{"formula": "Zr4SiGeAs2Te4", "sg": "I-42m", "xc": "BEEF-vdW", "remark": "doubtful: it includes the strain energy of another functional's geometry", "formation energy [eV atom⁻¹]": -0.76}
{"formula": "Pb₄Si₄Ge₃C₅", "sg": "Imm2, #44", "xc": "DFT-LDA", "remark": "doubtful: it includes the strain energy of another functional's geometry", "formation energy [eV atom⁻¹]": 0.65}
{"formula": "Ga₄SeS₃", "sg": "C2/m, #12", "xc": "r2SCAN+D3(BJ)", "formation energy [eV atom⁻¹]": -0.79}
{"formula": "silicon monotelluride", "sg": "P3̄m1, #164", "case": "two-dimensional crystal, number of layers: 1", "xc": "r2SCAN+rVV10", "formation energy [eV atom⁻¹]": 0.11}